DFT results

r2SCAN shifted to the HSE06 gap predicts that BaZrO3 in R-3c, No. 167 has a refractive index at long wavelengths of 2.04, an electronic permittivity of 4.16, a refractive index at 589 nm of 2.08, a Abbe number of 36, an onset of direct absorption at 1 per μm of 4.96 eV and a calculated onset above band gap of 0.26 eV. Experimentally, BaZrO3 (Pm-3m) has an electronic permittivity of 4.
r2SCAN shifted to the HSE06 gap predicts that Cu2HfSe3 in C2/m, No. 12 has a refractive index at long wavelengths of 3.01, an electronic permittivity of 9.04, a refractive index at 589 nm of 3.50, a birefringence at long wavelengths of 0.124, a birefringence at 589 nm of 0.274 and an onset of direct absorption at 1 per μm of 1.63 eV.
r2SCAN+U shifted to the HSE06 gap predicts that Zn2Mn(AsO4)2 in P-1, No. 2 has a refractive index at long wavelengths of 1.81, an electronic permittivity of 3.27, a refractive index at 589 nm of 1.84, a birefringence at long wavelengths of 0.042, a birefringence at 589 nm of 0.045 and a Abbe number of 38.
r2SCAN+rVV10 shifted to the HSE06 gap gives PBr7 in Pnma, No. 62 a refractive index at long wavelengths of 2.26, an electronic permittivity of 5.12, a refractive index at 589 nm of 2.55, a birefringence at long wavelengths of 0.433, a birefringence at 589 nm of 0.590 and an onset of direct absorption at 1 per μm of 2.48 eV.